DFT results

PuCo2 [No. 227]
functional: WC
remark: doubtful
electronic DOS in a window of about ±0.2 eV centered on the Fermi energy: 2.366 states/eV per atom
spin polarisation near the Fermi level: 71.76 %
maximum site-projected spin moment: 4.576 μB

IrZn2Ge [No. 194]
functional: rMS-RPBEl
remark: doubtful: it includes the strain energy of another functional's geometry
formation energy per atom: -0.3 eV atom⁻¹